{"compound": "AlH2 adsorbed on Al/Ru-terminated RuAl(110)", "method": "rev-vdW-DF2", "adsorbate net charge from Bader charge analysis [e]": 0.77, "adsorbate-induced work function change, one adsorbate per 1.01 nm² [eV]": 0.09, "highest unscaled harmonic adsorbate frequency ω_max [cm-1]": 1868}
{"compound": "SiO₂", "space_group": "P4₁2₁2", "system": "low-cristobalite structure, pulled along [100], all other stress components zero", "method": "DFT (r2SCAN)", "minimum Si–O distance at maximum stress among atoms that are neighbors in the unstrained crystal [Å]": 1.61, "largest separation of initially neighbouring silicon and oxygen atoms at the highest stress reached [Å]": 1.83}
{"compound": "the gas-phase dissociative ionization e⁻ + Mg(NHMe)(NEtMe) → Mg(NHMe)⁺ + NEtMe + 2 e⁻", "method": "CCSD(T)//ωB97X-D3(BJ)", "remark": "not checked against measurements", "thermochemical onset at 0 K [eV]": 10.05}
{"compound": "β-Si3N4(0001) with 6.0 NH2 and 6.0 NH per nm²", "system": "band of the rock of NH2 bonded to Si (2 modes per cell) at the reacting site after the step N-H* + SiPh(OMe)3 → N-SiPh(OMe)2* + MeOH, 1.5 nm² cell", "method": "DFT-PBEsol", "remark": "such values missed their lab check in r2SCAN+rVV10; the product may have lower forms", "intensity-weighted centroid of the harmonic frequencies [cm-1]": 903}
{"compound": "HfO2", "space_group": "Pca21", "system": "N on O's site next to Sr on Hf's site, in its lowest form at each charge", "method": "DFT (r2SCAN)", "remark": "not checked against measurements", "relaxation volume ΔV_rel of the 0 charge state [Å3]": 16.1}
{"compound": "IrO₂", "space_group": "P4₂/mnm", "system": "V_Ir–P complex, P coordinated by 6 O", "method": "PBEsol on rescaled r2SCAN geometries", "remark": "not checked against measurements", "Eb of interstitial P to the vacancy (no ZPE, Eb > 0 for attraction) [eV]": 7.41, "vacancy trap binding energy for the phosphorus interstitial (attraction positive, r2SCAN ZPVE included) [eV]": 7.46}
{"compound": "wurtzite AlN", "space_group": "P6₃mc", "system": "S-Hf pair (SN–HfAl), charge +1, spin 1/2, about Cs symmetry, nucleus: Al with 4 N at 1.86 to 1.90 Å, 3.23 Å from the atom with the most spin, mean of 2 alike", "method": "PBEsol on HSE06 geometries", "²⁷Al quadrupolar coupling constant [MHz]": -2.88, "Voronoi spin population of the atom [electrons]": 0.007}
{"compound": "polar o-phase ZrO₂ (Pca2_1) doped with Ca on 3.12% of cation sites, with 1.56% of the O sites vacant for charge compensation and a further 3.12% vacant uncompensated", "system": "stress-free, one Zr₃₁CaO₆₁ SQS, homogeneous ferroelectric reversal along the tetragonal-mediated path", "method": "HSE06 on r2SCAN+rVV10 geometries", "remark": "not checked against measurements", "polarization reversal barrier [meV per formula unit]": 33.1}
{"compound": "In-Ga-Zn oxide (amorphous, 5:1:3 metal atomic ratio)", "system": "O atom (neighbours Ga at 1.85 Å (which has 4 O), In at 2.15 Å (6 O), In at 2.20 Å (5 O)), defect-free, melt-quenched sample 5, broadened by 1 eV, energy scale aligned to the experimental peak of ZnO", "method": "r2SCAN with half a core hole", "remark": "such values missed their lab check; a learned potential made the glass", "rising-edge energy at 0.25 Mb in the O K-edge absorption spectrum [eV]": 531.43, "center of mass of the O K-edge XAS spectrum between 528 and 548 eV [eV]": 538.41, "position of the 1st of 2 absorption peaks at the O K edge [eV]": 533.6, "E_peak (O K-edge XAS, 2nd of 2 peaks) [eV]": 536.9}
{"compound": "In-Ga-Zn oxide (amorphous, 1:2:1 metal atomic ratio)", "system": "O atom (neighbours Ga at 1.82 Å (which has 4 O), In at 2.11 Å (5 O), In at 2.18 Å (5 O); 3.09 Å from the defect) at an O vacancy (charge 0; the missing O was bonded to 2 In and 1 Ga; nearest metals Zn at 1.5 Å, Ga at 1.8 Å, In at 2.2 Å, In at 2.4 Å and In at 3.7 Å)", "method": "LAK with a full core hole on r2SCAN geometries", "remark": "such values missed their lab check; a learned potential made the glass", "E_onset(with defect) − E_onset(without defect) for the same atom's O K-edge absorption [eV]": 0.05, "O K-edge NEXAFS centroid shift referenced to the same atom without the defect [eV]": 0.03}
{"compound": "a regular Ge-Ge bond near the interface of nitrided GeO2 on Ge(001)", "system": "1.1 Å into the Ge from interface 2, total charge 0, reaction: among the atoms of Ge-Ge + NH3, a step that breaks Ge-N, Ge-Ge and N-H and forms Ge-H, Ge-H, Ge-O and Ge-N", "method": "HISS", "remark": "one path at one site in one model; a more direct path may be much lower; an end point may not be fully relaxed; more than one step, with one saddle converged; not checked against measurements", "energy of the transition state with respect to the neutral site plus free NH₃ [eV]": 2.81}
{"compound": "Si_C near the interface of SiO₂ on polar 4H-SiC faces, structure model 3", "system": "5.8 Å into 4H-SiC from interface 2 (C face, (000-1), 4H-SiC/SiO₂), site bonded to 4 Si", "method": "hybrid DFT (HSE06)", "remark": "one site in one model; this method missed its lab check", "vertical +1 → 0 trap level referenced to the VBM of 4H-SiC [eV]": 0.70, "Franck-Condon shift in the final state of the +1 → 0 charge transition [eV]": 0.37, "vertical 0 → +1 trap level referenced to the VBM of 4H-SiC [eV]": 0.03, "Franck-Condon shift in the final state of the 0 → +1 charge transition [eV]": 0.29, "mass-weighted displacement ΔQ between charge states +1 and 0 [amu^½ Å]": 1.0}
{"compound": "CoSi", "space_group": "P2₁3", "system": "self-supporting film (orientation (100), thickness 3.07 nm), 56 atomic layers, both surfaces Co/Si-terminated and cleaved 1.32 Å above the next Co/Si layer", "method": "PBEsol on rescaled r2SCAN geometries", "remark": "this method missed its lab check on elements' work functions", "WF [eV]": 4.75}
{"compound": "reaction Co(Me-amd)2(g) + 1/2 CH3OH(g) → Co(s) + 4 HCN(g) + 1/2 CO(g) + 4 CH4(g)", "system": "Me-amd: N,N'-dimethylacetamidinate", "method": "optB88-vdW//rev-vdW-DF2", "remark": "this method missed its lab check, putting depositions too far uphill", "ZPE-uncorrected reaction energy (electronic energies only) [eV]": 2.76, "reaction Gibbs energy at 200 °C with all gaseous species at partial pressures of 1 bar [eV]": -2.62, "reaction Gibbs energy at 300 °C with all gaseous species at partial pressures of 1 bar [eV]": -3.60, "reaction Gibbs energy at 400 °C with all gaseous species at partial pressures of 1 bar [eV]": -4.58}
{"compound": "Si–Si bond cleavage by water in the Si cluster model SiH₂(SiH₃)-SiH₃ in the aqueous phase", "system": "alt. to lowest path found, direct mechanism with no adduct intermediate, pure H₂O, 4 additional explicit H₂O", "method": "PBE0-D3(BJ)/SMD//B3LYP-D4", "remark": "this method missed its lab check", "activation free energy at 25 °C (largest rise from the reactants or any earlier minimum) [kJ mol⁻¹]": 122.7}
{"compound": "argutite (GeO₂)", "system": "substitutional Ni on the Ge site (NiGe)", "method": "r2SCAN with HSE06 band edges", "remark": "less sure for a partly filled d or f shell; the host's gap may be too narrow; this method missed its lab check", "transition level ε(-/0) measured from the VBM [eV]": 1.90, "transition level ε(-/0) measured down from the CBM [eV]": 1.86, "transition level ε(2-/-) measured from the VBM [eV]": 2.78, "transition level ε(2-/-) measured down from the CBM [eV]": 0.97}